According to r2SCAN+rVV10, the reaction Zr-O + NH3 → Zr-NH2 + H-O of one molecule with one Zr-O bond in amorphous ZrO2 (at one 2.18 Å bond picked for a low product, with the attacked Zr bonded to 6 O, and the leaving O to 4 Zr at angles of 100°, 103° and 106° to the bond, before the molecule comes) (remark: a learned potential made the glass) has a Bader charge of the attacked Zr of 2.64 e and a Bader charge of the leaving O of -1.35 e.